Calculated properties

At the PET-OMat-S (machine-learned potential) level, half-Heusler ZrCoAs shows a G_VRH of 82.93 GPa, a VRH-averaged elastic modulus E of 206.2 GPa, a C11 of 254.6 GPa, a C12 of 73.49 GPa, a C44 of 78.22 GPa and a ν (Hill average) of 0.243. At the SevenNet-l3i5 (machine-learned potential) level, NbMnPt2 intermetallic [I4/mmm, No. 139] (remark: not the ground state) shows a G_VRH of 56.99 GPa, a VRH-averaged elastic modulus E of 155.9 GPa, a C11 of 222.6 GPa, a C12 of 175.0 GPa, a C13 of 175.0 GPa and a C33 of 298.3 GPa.